DFT results

Ca3MgO4 in Cmmm, no. 65, O vacancy defect, Wyck. 4h, x/a = 0.26, y/b = 0, z/c = 0.5; r2SCAN with HSE06 band edges (remark: further charges may be stable); luminescence band width at 300 K for capture of an electron by the defect with charge +2 0.60 eV
K2NiF4-type Sr2HfO4, O vacancy defect, Wyck. 4e, frac. coords [0, 0, 0.16]; r2SCAN with HSE06 band edges (remark: further charges may be stable; The perfect crystal gains by a distortion that a defect or a carrier set off in another calculation, so it is probably unstable at 0 K, and these numbers are for the undistorted form); emission linewidth at 300 K for hole capture by the +1 charge state 0.60 eV
Si2(CN2)N2 in Aea2, no. 41, B substitutional on C; HSE06 (remark: further charges may be stable); luminescence band width at 300 K for capture of an electron by the defect with charge 0 0.65 eV
zinc selenite in Pnma, no. 62, C substitutional on O, 8d site (0.19, 0.08, 0.37); r2SCAN with HSE06 band edges (remark: further charges may be stable); emission linewidth at 300 K for hole capture by the -2 charge state 0.64 eV